formula, space group, functional, result
V6SiAs, Pm-3, PET-MAD-S 1.6 (machine-learned potential), E_f -0.52 eV per atom
SrCu2Ge, "R-3m, No. 166", hybrid DFT (HSE06), average DOS within approximately ±0.2 eV of the Fermi level 0.231 states/eV per atom; average band velocity magnitude at EF 8.386 10⁵ m/s